We ran LAK on r2SCAN geometries on an O atom (bonded to 2 In, 1 Ga and 1 Zn; 2.66 Å from the defect) at interstitial H (charge -1; as H on metal; nearest metals Ga at 1.6 Å, Zn at 1.8 Å, Zn at 2.5 Å, Ga at 2.6 Å and Zn at 2.7 Å) in a-InGaZnO₄ cooled at a rate of 3 × 10¹² K/s (remark: such values missed their lab check; a learned potential made the glass; usually not the lowest form at this charge; the sign means little, as η is near 1) and found that its ¹⁷O NMR quadrupolar coupling parameter C_Q is -1.28 MHz.